First-principles data

Task: estimate the r2SCAN+rVV10 result for PbPuRb₂Te₄ (P2/m).
Answer: electrons per atom (filled shells, Pu 5f) 5.2, band centre from the valence band top (filled shells, Pu 5f) -1.34 eV, electrons per atom (filled shells, Te 5s) 1.7, band centre from the valence band top (filled shells, Te 5s) -10.03 eV, electrons per atom (filled shells, Te 5p) 4.6 and band centre from the valence band top (filled shells, Te 5p) -1.48 eV

Task: estimate the r2SCAN meta-GGA result for SrCaSn6 (R-3m).
Answer: nearest neighbours (Sn–Sn) 3.05 Å, nearest neighbours (Ca–Sn) 3.35 Å and nearest neighbours (Sr–Sn) 3.44 Å